DFT results

At the r2SCAN meta-GGA level, Y9Mg5Ni4 (P4/mmm, #123) shows a volume of 24.2 Å³ per atom. According to r2SCAN meta-GGA, Sr2CaZn6 (P6/mmm, #191) has a volume of 24.0 Å³ per atom.